DFT results

1. Pt4Ni7Te (I4/mmm, no. 139), (0 0 1) surface: RPBE (remark: on (001), next to Ni) Ea(H2(g) dissociative adsorption, RPBE) 2.27 eV, H2 dissociation TS energy (RPBE) 2.27 eV
2. Rh2Se3 (Pbcn, no. 60): r2SCAN+rVV10 formation energy from the elements -0.52 eV atom⁻¹